Computed values

Calculations on LaTe3 (lanthanum telluride) (Cmcm) with r2SCAN+rVV10 yield a volume of 32 Å^3/atom.